Calculated properties

crystal, system, method, remark, shortest adsorbate-to-substrate C–Mo bond distance [Å], shortest adsorbate-to-substrate O–Mo bond distance [Å], d_max(C-H) within the adsorbate [Å], C–O bond length in the adsorbate [Å], O–H bond length in the adsorbate [Å]
CH2OH on Mo(110) in the presence of preadsorbed acac (2.3 ligands/nm²), "1.75 nm² cell, acac: acetylacetonate", rev-vdW-DF2, the layer has a lower arrangement that the search missed, 2.29, 2.32, 1.13, 1.48, 0.98